A (001)-oriented surface of rock-salt PbTe (space group Fm-3m) (12.9 Å film) was studied in PBEsol (remark: doubtful: the k-points may have missed a band edge, or a crossing of bands), where its ionisation energy equals 4.65 eV. In the lab, PbTe (Fm-3m) shows an ionisation energy of 5 eV (photoemission threshold).